r²SCAN+rVV10 run on Y2IrSe5 (C2/m, no. 12) finished: energy of formation = -1.49 eV per atom
r²SCAN run on Th3Mo2Os5 (P-6m2, no. 187) finished: energy of formation = -0.17 eV per atom
r²SCAN+rVV10 run on ScNbSe4 (P2/c, no. 13) finished: energy of formation = -1.17 eV per atom
r²SCAN run on LaAu3Zn5 (P63/mmc) finished: energy of formation = -0.36 eV per atom
r²SCAN run on Zn3ZrO5 (Pc, no. 7) finished: energy of formation = -2.31 eV per atom
r²SCAN run on Cu5Si2S (P2_1/m, no. 11) finished: energy of formation = -0.13 eV per atom
r²SCAN+rVV10 run on MoGe3P5 (P23, no. 195) finished: energy of formation = -0.14 eV per atom
r²SCAN run on Mn3Ni (P4/mmm, no. 123) finished: energy of formation = -0.14 eV per atom
r²SCAN+rVV10 run on Zn3O2Se (P3, no. 143) finished: energy of formation = -1.33 eV per atom
r²SCAN run on LiMnTe2 (P3m1) finished: energy of formation = -0.57 eV per atom
r²SCAN+rVV10 run on Bi2NbO5 (P-1) finished: energy of formation = -2.02 eV per atom
r²SCAN run on Zn2SiO4 phase III finished: energy of formation = -2.25 eV per atom [lab value: Zn2SiO4 (willemite, R-3): formation enthalpy -1584 kJ/mol (298 K)]